formula  space group  case  functional  result
W2Cr  -  slab cut parallel to the (101) plane, about 12 Å thick ({310} on the underlying cubic axes), with Si for the outermost W  GGA-PBEsol  mean distance to the closest neighbouring atom 2.527 Å; separation of the outermost nuclei along the surface normal 9.994 Å; separation between a replacement atom and the closest atom in the rest of the thin film 2.445 Å
Ba3Sc2NbO9  #164  -  TM  average DOS within approximately ±0.4 eV of the Fermi level 0.550 states/eV per atom
FeAl3Si2  I4cm  neutral Al vacancy (9-fold site), 24-atom cell, from the pure elements  GGA-PBEsol  formation energy E_f 1.39 eV
La2YLuO6  #14  neutral yttrium-site vacancy, 40-atom cell  r²SCAN+D3(BJ)-ATM  total spin moment per cell 2.998 Bohr magnetons; max. atomic spin moment ms 0.385 Bohr magnetons
RuNi4Si10  C2/m  -  GGA-PBEsol  average DOS within approximately ±0.4 eV of the Fermi level 0.265 states/eV per atom
CuZnBi(110)  #216  10.9 Å film  r²SCAN+SOC  work function Φ 4.27 eV
LiZnCl3  #36  isolated sheet, 1 layer  LDA  energy of cleavage 0.19 J/m2
ScZrP2  #166  neutral zirconium-site vacancy, 52-atom cell, from the pure elements  r²SCAN  formation energy E_f 4.03 eV